Compound  Symmetry  Functional  Result
triclinic C$_{15}$H$_{14}$N$_4$O$_5$  P$\bar{1}$  r²SCAN+rVV10 shifted to the HSE06 gap  photon energy hν at the 1 per micron onset of direct absorption 3.48 eV; calculated optical absorption onset relative to E$_g$ 0.08 eV; photon energy hν at the 10 per micron onset of direct absorption 3.63 eV; α$_{direct}$ at λ = 589 nm 0.00 per μm; limiting efficiency of a 0.5-micrometre-thick solar cell based on the direct absorption spectrum 1.3 %
rhombohedral As$_2$BaLi$_4$  R$\bar{3}$m  r2SCAN meta-GGA  in-plane electron effective mass m*$_{ab}$ 0.51 m0; m$_e$*[001] 0.40 m0
monoclinic ferrous pyrophosphate (Fe$_2$P$_2$O$_7$)  P2$_1$/c  r²SCAN+U  effective mass of electrons at an angle of 25° to the normal of the (100) plane 10 m0; conduction-band effective mass at 25° from the c axis 20 m0
monoclinic Ge$_4$InLa$_4$Ni$_2$  C2/m  r2SCAN meta-GGA  mean Bader basin volume V$_{Bader}$ of La 22.9 Å^3; mean Bader basin volume V$_{Bader}$ of Ni 16.4 Å^3; mean Bader basin volume V$_{Bader}$ of In 30.8 Å^3; mean Bader basin volume V$_{Bader}$ of Ge 23.8 Å^3